| compound | system | theory | remark | result |
|---|---|---|---|---|
| gaseous SbMe2(NEtMe)⁺ | doublet, cation of: (ethylmethylamido)dimethylantimony | ωB97X-D3(BJ) | - | Sb–C distance (center to ligand) 2.120 Å; R_Sb–N 2.111 Å; angle between two Sb–C bonds 97 °; smallest C–Sb–N valence angle 94 °; widest C–Sb–N angle 95 ° |
| non-crystalline In-Zn oxide of metal composition In:Zn = 1:3 | Zn atom (neighbours O at 1.94 and 1.99 Å; H at 1.59 and 1.74 Å; nearest metal Zn at 2.83 Å; 1.59 Å from the defect) at an O vacancy holding two H (charge 0; as two H on metals; the missing O was bonded to 4 Zn; nearest metals Zn at 1.7 Å, Zn at 2.0 Å, Zn at 2.5 Å, Zn at 3.1 Å and Zn at 3.4 Å) | r²SCAN | not checked against measurements; a learned potential made the glass; includes a lasting rearrangement of the glass; with the core hole its sign may differ | Zn 1s binding energy shift in the initial-state approximation, relative to the Zn mean in the pristine film 0.80 eV; ΔEB(Zn 1s, initial state) with respect to the same site in the defect-free cell 1.01 eV |
| loss of H⁺ from the neutral complex [Hf(H3SiO4)2(OH)2(H2O)2] to give [Hf(H3SiO4)2(OH)3(H2O)]⁻ in water | ligand, in any protonation state: silicate | ωB97M-V/SMD//B3LYP-D4 with 12 explicit outer waters | this method missed its lab check; the method's mean absolute error on like measurements is 1.6 log units | −log Ka at 25 °C 5.1; standard reaction Gibbs energy at 25 °C 29.3 kJ mol⁻¹ |
| pristine Ta-terminated θ-TaN (0001) surface | ordered monolayer of the phosphonic acid C4H11O3P (R-PO(OH)2 → RPO3H* + ½ H2, R = butyl), 2-molecule cell, 3.84 molecules/nm² | BEEF-vdW on rev-vdW-DF2 geometries | this kind of calculation missed its lab check; such changes were mostly too negative; a head's P has sunk onto the metal, so it's no plain phosphonate; a proton has passed between the heads, so the equation gives their average form | WF shift vs. uncoated substrate -2.01 eV |
| 4H-SiC | magnesium–silicon complex (Mg_Si–Si_C), 4H polytype, charge -1, C3v symmetry, local vibrational mode: the 2nd highest of 4, mostly of atoms other than the defect's Mg, 2-fold degenerate, in a phonon gap | PBEsol at r2SCAN's lattice | its lab check passed, but had no case like this | harmonic wavenumber 693 cm^-1 |
| aqueous cleavage of the Ge-Si bond of Ge(OH)-Si at a corner of a ten-atom cage cut from silicon and capped with H, as on a (111) face, with Si elsewhere (a cluster model of SiGe) by OH⁻ | 3 additional explicit water molecules, 1 M etchant, associative pathway, not the lowest path found | ωB97M-V/SMD//B3LYP-D4 | this method missed its lab check; ωB97M-V's barriers for Ge and SiGe are far above those from measured etch rates | activation free energy at 25 °C (largest rise from the reactants or any earlier minimum) 100.0 kJ mol⁻¹ |
| H GB diffusion, Σ5 (001) twist boundary in fcc Cu | - | GGA-PBEsol | the same calculation in r2SCAN missed its lab check | substitutional hydrogen energy relative to the most stable hydrogen state there 0.65 eV; relative stability of the H interstitial (energy above the lowest-energy H state there) 0.00 eV |
| non-crystalline In-Zn oxide of metal composition In:Zn = 5:1 | 13 O atoms (those within 4 Å of the defect) at an O vacancy (charge +2; the missing O was bonded to 3 In and 1 Zn; nearest metals Zn at 2.1 Å, In at 2.4 Å, In at 2.5 Å, In at 2.6 Å and In at 3.1 Å) | r²SCAN | not checked against measurements; a learned potential made the glass; without the cell's charged background, about 0.2 eV higher per unit of positive charge | mean O 1s binding energy shift in the initial-state approximation, relative to the same atoms without the defect 0.14 eV |